First-principles data

At the ωB97M-V/SMD//B3LYP-D4 level, neutral Si–N hydrolysis of SiF3-N(SiH3)2 (Si3N4 cluster model) in water (associative pathway in pure water, 2 extra explicit H2O) (remark: this method missed its lab check) shows an electronic energy of the pre-reaction complex with respect to the separated reactants of -25.7 kJ mol⁻¹, an electronic energy of the first saddle point (Si–O bond formation) measured from the separated reactants of -25.5 kJ mol⁻¹, an electronic energy ΔE of the first intermediate (an adduct) with the separated reactants as zero of -50.4 kJ mol⁻¹, an electronic energy of the second transition state (formation of the Si–O bond) with respect to the isolated reactants of -20.8 kJ mol⁻¹, a relative electronic energy of the second intermediate (adduct, separated reactants set to zero) of -39.7 kJ mol⁻¹ and a TS3 electronic energy referenced to the free reactants (Si-O bond-breaking and H-transfer step) of -21.7 kJ mol⁻¹.

According to ωB97M-V/SMD//B3LYP-D4, the aqueous oxidation of the Si-H bond of Si-H at a corner of a ten-atom cage cut from silicon and capped with H, as on a (111) face (a cluster model of silicon) by H2O2 with NH3 (stepwise oxidation mechanism, with 3 additional explicit waters, etchant as a preformed complex at 1 M) (remark: this method missed its lab check) has an electronic energy of the pre-reaction complex with respect to the separated reactants of -29.1 kJ mol⁻¹, an electronic energy of the first saddle point (Si–O bond formation) measured from the separated reactants of -0.9 kJ mol⁻¹, an electronic energy of the intermediate adduct with respect to the isolated reactants of -10.6 kJ mol⁻¹ and an electronic energy of the product complex relative to the isolated reactants of -444.7 kJ mol⁻¹.

At the ωB97M-V/SMD//B3LYP-D4 level, H3PO4 attack on a Sc(OH)F(H2O)-OSc(OH)2(H2O) cluster representing Sc2O3 with Sc–O bond rupture in aqueous medium (plus 3 explicit H2O, etchant conc. 1 M, route beginning with attachment of the incoming group to the metal) (remark: this method missed its lab check; includes the metal's uptake of water; the metal may hold too few waters; forms with a further bridge, which can be much lower, were left out) shows an electronic energy of the pre-reaction complex with respect to the separated reactants of -214.2 kJ mol⁻¹, an electronic energy of the second transition state (formation of the Sc–O bond) with respect to the isolated reactants of -227.4 kJ mol⁻¹ and an electronic energy of the second intermediate (bond intact, new non-water ligand on the metal) relative to separated reactants of -257.2 kJ mol⁻¹.

At the ωB97M-V/SMD//B3LYP-D4 level, F⁻ attack on a Si(OH)2F-OSi(OH)3 cluster representing SiO2 with Si–O bond rupture in aqueous medium (etchant at 1 mol/L, no additional explicit waters, associative path) (remark: this method missed its lab check; with so few waters the separated reactants lie too high, so the etchant seems too reactive) shows an electronic energy of the pre-reaction complex with respect to the separated reactants of -99.4 kJ mol⁻¹, an electronic energy of the first saddle point (Si–F bond formation) measured from the separated reactants of -94.1 kJ mol⁻¹, an electronic energy of the intermediate adduct with respect to the isolated reactants of -121.1 kJ mol⁻¹, an E_elec(TS2, Si–O breaking and H transfer) − E_elec(separated reactants) of -51.3 kJ mol⁻¹ and an electronic energy of the product complex relative to the isolated reactants of -79.0 kJ mol⁻¹.

According to ωB97M-V/SMD//B3LYP-D4, cleavage of the SiH2-Si back bond (the Si-Si bond) by aqueous OH⁻ and N(CH3)4⁺ on an edge of a ten-atom Si cluster capped with H, representing a Si(100) face (3 extra explicit H2O, [preassociated etchant] = 1 M, associative mechanism) (remark: this method missed its lab check) has an electronic energy of the pre-reaction complex with respect to the separated reactants of -32.0 kJ mol⁻¹, an electronic energy of the first saddle point (Si–O bond formation) measured from the separated reactants of -29.9 kJ mol⁻¹, an electronic energy ΔE of the first intermediate (an adduct) with the separated reactants as zero of -61.8 kJ mol⁻¹, an E_elec rel. to isolated reactants (2nd intermediate, bond broken, new group on centre) of -65.4 kJ mol⁻¹, a ΔE(TS3, H transfer) relative to isolated reactants of -39.0 kJ mol⁻¹ and an electronic energy of the product complex relative to the isolated reactants of -118.0 kJ mol⁻¹.

According to ωB97M-V/SMD//B3LYP-D4, the aqueous cleavage of the Si-Si bond of Si(SiH3)F2-SiH3 (a cluster model of silicon) by water (1 further explicit water, in pure water, direct path with no adduct) (remark: this method missed its lab check) has an electronic energy of the pre-reaction complex with respect to the separated reactants of -26.9 kJ mol⁻¹, an electronic energy of the transition state relative to the separated reactants (Si-O forms, Si-Si breaks and H transfer) of 67.4 kJ/mol and an electronic energy of the product complex relative to the isolated reactants of -139.6 kJ mol⁻¹.

At the ωB97M-V/SMD//B3LYP-D4 level, Si-Si scission by OH⁻(aq) (Si model cluster: SiH2(SiH3)-SiH3) (2 additional explicit water molecules, 1 M etchant, associative mechanism) (remark: this method missed its lab check) shows an electronic energy of the pre-reaction complex with respect to the separated reactants of -19.7 kJ mol⁻¹, an electronic energy of the first saddle point (Si–O bond formation) measured from the separated reactants of -21.0 kJ mol⁻¹, an electronic energy ΔE of the first intermediate (an adduct) with the separated reactants as zero of -33.1 kJ mol⁻¹, an Eel(TS2, Si–Si breaking) − Eel(separated reactants) of -11.3 kJ mol⁻¹, an E_elec rel. to isolated reactants (2nd intermediate, bond broken, new group on centre) of -30.5 kJ mol⁻¹ and a ΔE(TS3, H transfer) relative to isolated reactants of -15.6 kJ mol⁻¹.

At the ωB97M-V/SMD//B3LYP-D4 level, the aqueous oxidation of the Si-H bond of Si(OSiH3)(SiH3)2-H (a cluster model of silicon's native oxide) by H2O2 with HF (stepwise oxidation mechanism, with 3 additional explicit waters, etchant as a preformed complex at 1 M) (remark: this method missed its lab check) shows an electronic energy of the pre-reaction complex with respect to the separated reactants of -22.4 kJ mol⁻¹, an electronic energy of the first transition structure (Si–O formation accompanied by 3 H transfers) measured from the reactants at infinite separation of 26.1 kJ mol⁻¹, an electronic energy of the intermediate adduct with respect to the isolated reactants of 20.4 kJ mol⁻¹, a ΔE(TS2) relative to separated reactants, H-O formation with Si-H and O-O cleavage and H transfer of 71.4 kJ mol⁻¹ and an electronic energy of the product complex relative to the isolated reactants of -476.0 kJ mol⁻¹.

According to ωB97M-V/SMD//B3LYP-D4, the aqueous cleavage of the Si-O bond of Si(OSiH3)(OH)2-OSiH3 (a cluster model of SiO2) by water (no further explicit waters, etchant at 1 mol/L, associative path) (remark: this method missed its lab check) has an electronic energy of the pre-reaction complex with respect to the separated reactants of -21.4 kJ mol⁻¹, an electronic energy of the first saddle point (Si–O bond formation) measured from the separated reactants of 57.3 kJ mol⁻¹, an electronic energy of the intermediate adduct with respect to the isolated reactants of 50.0 kJ mol⁻¹, an E_elec(TS2, Si–O breaking and H transfer) − E_elec(separated reactants) of 108.7 kJ mol⁻¹ and an electronic energy of the product complex relative to the isolated reactants of -3.7 kJ mol⁻¹.

According to ωB97M-V/SMD//B3LYP-D4, Si-Ge bond oxidation in an aqueous medium with Cl2 as the oxidizing agent (SiGe represented by a SiH2(GeH3)-GeH3 cluster) (microsolvated by 3 additional waters, 1 mol/L etchant, concerted oxidation) (remark: this method missed its lab check) has an electronic energy of the pre-reaction complex with respect to the separated reactants of -24.2 kJ mol⁻¹, an electronic energy of the transition state relative to the separated reactants (Si-Cl forms, Ge-Cl forms, Si-Ge breaks and Cl-Cl breaks) of 50.0 kJ/mol and an electronic energy of the product complex relative to the isolated reactants of -384.5 kJ mol⁻¹.

At the ωB97M-V/SMD//B3LYP-D4 level, the aqueous cleavage of the Si-O bond of Si(NH2)2(OH)-OSiH3 (a cluster model of silicon oxynitride) by H2F3⁻ (3 further explicit waters, etchant at 1 mol/L, associative path) (remark: this method missed its lab check) shows an electronic energy of the pre-reaction complex with respect to the separated reactants of -68.4 kJ mol⁻¹, an electronic energy of the first saddle point (Si–F bond formation) measured from the separated reactants of -53.5 kJ mol⁻¹, an electronic energy ΔE of the first intermediate (an adduct) with the separated reactants as zero of -123.1 kJ mol⁻¹, an electronic energy of the second transition state (hydrogen transfer) with respect to the isolated reactants of -82.4 kJ mol⁻¹, a relative electronic energy of the second intermediate (adduct, separated reactants set to zero) of -120.5 kJ mol⁻¹ and a relative electronic energy of TS3 (Si–F bond forming, separated reactants = 0) of -107.0 kJ mol⁻¹.

At the ωB97M-V/SMD//B3LYP-D4 level, aqueous cleavage of the Ge-O bond in Ge(GeH3)2(OH)-OGeH3 (cluster model of germanium's native oxide) by HF2⁻ (3 additional explicit water molecules, 1 M etchant, associative mechanism) (remark: this method missed its lab check) shows an electronic energy of the pre-reaction complex with respect to the separated reactants of -50.2 kJ mol⁻¹, an electronic energy ΔE of transition state 1 (hydrogen transfer and Ge–F bond formation) referenced to the free reactants of -20.8 kJ mol⁻¹, an electronic energy of the intermediate adduct with respect to the isolated reactants of -32.1 kJ mol⁻¹ and an electronic energy of the product complex relative to the isolated reactants of -49.5 kJ mol⁻¹.